Calculated properties

rev-vdW-DF2 gives the reaction MoF5* + Si* → MoF4* + SiF* on Si-terminated tetragonal MoSi2(112) precovered with 16.9 Si per nm² (1.24 nm² cell) (remark: the layer has a lower arrangement that the search missed; the surface itself rearranges; the layer rearranges into a lower form than its reference) a transition-state Mo–F bond length for the bond being broken of 3.20 Å, a F–Si distance in the transition state, forming bond of 2.30 Å, a rigid-slab imaginary frequency at the first-order saddle point, given as a positive number of 159 1/cm, a net charge on the adsorbate at the saddle point (Bader partitioning) of -1.66 e and a ZPE correction to E$_a$,fwd of -0.02 eV.